| compound | symmetry | case | method | remark | result |
|---|---|---|---|---|---|
| Ga9 Ni2 Y3 | Immm, No. 71 | (0 1 1) surface plane | DFT-r2SCAN | on (011), next to Ga and Y | barrier to splitting gaseous H2 in r2SCAN 0.12 eV; barrier to splitting adsorbed H2 in r2SCAN 0.35 eV; transition-state energy for splitting H2 in r2SCAN 0.12 eV; energy of H2's fragments side by side in r2SCAN -0.18 eV |
| Cd4 S2 Se1 Te1 | I-4, No. 82 | - | r2SCAN+rVV10 | - | bulk modulus 55 GPa |
| Cd1 Pb1 Pd3 S2 | R-3m, No. 166 | (0001) surface plane | DFT-r2SCAN | - | surface energy 0.36 J/m2 |
| F5 Ge1 V1 | C2/c, No. 15 | (2 1 0) surface plane | DFT-r2SCAN | - | surface energy 0.12 J/m2 |
| defect chalcopyrite cadmium gallium telluride | I-4, No. 82 | (1 0 3) surface plane | r2SCAN+rVV10 | - | surface energy 0.51 J/m2 |
| N4 Ta2 Y1 | Cmcm, No. 63 | compare: mixture | LDA against the same mixture relaxed again | - | energy in LDA above the mixture of its competing phases -128 meV per atom |
| As7 Ga8 Sb1 | F-43m, No. 216 | - | DFT-r2SCAN | - | energy of formation -0.41 eV/atom |
| Cd2 Mg1 S1 Te2 | Cmc2_1, No. 36 | (0 1 0) surface plane | r2SCAN+rVV10 | - | surface energy 0.45 J/m2 |
| Ce3 Si4 | Immm, No. 71 | - | DFT-r2SCAN | - | volume 22.5 Å³/atom |
| As4 Ba1 Co4 La1 | P4/mmm, No. 123 | - | DFT-r2SCAN | - | energy of formation -0.69 eV/atom |
| Ce1 Co2 Ge2 | I4/mmm, No. 139 | (1 0 3) surface plane | DFT-r2SCAN | - | surface energy 1.31 J/m2 |
| Ca2 Pd1 Si1 | P2_1/m, No. 11 | (1 0 -1) surface plane | DFT-r2SCAN | - | surface energy 0.58 J/m2 |
| HfTi3C4 | R-3m | (01-18) surface | DFT-r2SCAN | - | work function 4.46 eV |
| Cd1 Hf1 | P4/nmm, No. 129 | - | r2SCAN, for its lowest face | - | surface energy 1.02 J/m²; work function 3.55 eV |
| Cd3 Mg2 Se5 | I-4m2, No. 119 | point defect Ge_Se | the study of a defect (r2SCAN+rVV10, against HSE06's band edges, with one trapped carrier's self-interaction removed) | - | defect's formation energy in mid-gap, under the growth that favours it 2.29 eV |
| Ga3 Ni1 Zr3 | C2/m, No. 12 | - | DFT-r2SCAN | - | shear modulus 71 GPa; Young's modulus 181 GPa |